Calculated properties

GaN, defect pair of the Ga self-interstitial and Cd at the Ga position, charge +1, spin 1/2, about Cs symmetry, nucleus: Ga with 3 N at 1.93 to 2.02 Å, 1 Cd at 2.43 Å and 5 Ga at 2.46 to 2.60 Å, part of the defect and with the most spin by HSE06 (remark: this charge is never the stable one) -> quadrupole coupling eQVzz/h of ⁶⁹Ga -21.4 MHz, field-gradient asymmetry η 0.70, net spin on the atom (in its Voronoi cell) 0.330 electrons, net s spin on the atom (in its PAW sphere) 0.206 electrons, net p spin on the atom (in its PAW sphere) 0.103 electrons